Simulation summary

crystal & space group & case & theory & remark & calculated band gap E$_{g}$ [eV] \\
\hline
MnCo4 & I4/m & (110) surface, 7.7 Å film & HSE12 & - & 0.00 \\
MgHfO3 & R-3 & (10-11) surface, 13.1 Å film & mTASK & doubtful & 5.95 \\
MgCdS2 & P-4m2 & - & HLE17 & - & 3.01 \\
TiSn$_{2}$TaS$_{8}$ & P2/m & 2D sheet, 3-layer & r²SCAN+D3(BJ)-ATM & - & 0.00 \\